DFT results

We ran r2SCAN on Pd12InBi3 (P4/mmm) and found that its electrons per atom (filled shells, Pd 4d) is 9.3, its band centre from the Fermi level (filled shells, Pd 4d) is -2.93 eV, its electrons per atom (filled shells, In 5s) is 1.2, its band centre from the Fermi level (filled shells, In 5s) is -6.12 eV, its electrons per atom (filled shells, In 5p) is 1.9 and its band centre from the Fermi level (filled shells, In 5p) is -3.97 eV.

When monoclinic AuSnAsTe3 (#11) is calculated with r²SCAN+rVV10, the electrons per atom (filled shells, Te 5p) is 4.2 and the band centre from the valence band top (filled shells, Te 5p) is -2.78 eV.

We ran r2SCAN on KMnTc2O8 (P-3m1) and found that its electrons per atom (filled shells, K 3p) is 6.0, its band centre from the Fermi level (filled shells, K 3p) is -14.13 eV, its electrons per atom (filled shells, Mn 3d) is 5.1, its band centre from the Fermi level (filled shells, Mn 3d) is -2.85 eV, its electrons per atom (filled shells, Tc 4d) is 4.3 and its band centre from the Fermi level (filled shells, Tc 4d) is -7.30 eV.

We ran r²SCAN+rVV10 on monoclinic Cs3Sc2US6 (#12) and found that its electrons per atom (filled shells, Cs 5p) is 5.9, its band centre from the Fermi level (filled shells, Cs 5p) is -10.44 eV, its electrons per atom (filled shells, Sc 3d) is 1.6, its electrons per atom (filled shells, U 6d) is 2.1, its electrons per atom (filled shells, U 5f) is 3.1 and its band centre from the Fermi level (filled shells, U 5f) is -0.39 eV.

When monoclinic AgP2HS6 (#15) is calculated with r2SCAN, the electrons per atom (filled shells, Ag 4d) is 9.8, the band centre from the valence band top (filled shells, Ag 4d) is -2.80 eV, the electrons per atom (filled shells, P 3p) is 2.8, the electrons per atom (filled shells, H 1s) is 0.6, the band centre from the valence band top (filled shells, H 1s) is -6.26 eV and the electrons per atom (filled shells, S 3p) is 4.5.

When monoclinic Ni3Co3Te2O16 (#8) is calculated with r²SCAN+U, the electrons per atom (filled shells, Te 5p) is 1.2, the band centre from the Fermi level (filled shells, Te 5p) is -6.44 eV, the electrons per atom (filled shells, O 2p) is 4.9 and the band centre from the Fermi level (filled shells, O 2p) is -3.63 eV.

When V2S (P4/nmm) is calculated with r²SCAN+rVV10, the electrons per atom (filled shells, V 3d) is 4.0, the band centre from the Fermi level (filled shells, V 3d) is -2.01 eV, the electrons per atom (filled shells, S 3p) is 4.5 and the band centre from the Fermi level (filled shells, S 3p) is -5.15 eV.

We ran r2SCAN on orthorhombic BaCaTaN3 (#63) and found that its electrons per atom (filled shells, Ba 5p) is 5.9, its band centre from the valence band top (filled shells, Ba 5p) is -12.90 eV, its electrons per atom (filled shells, Ta 5d) is 2.8, its band centre from the valence band top (filled shells, Ta 5d) is -3.07 eV, its electrons per atom (filled shells, N 2p) is 4.4 and its band centre from the valence band top (filled shells, N 2p) is -2.01 eV.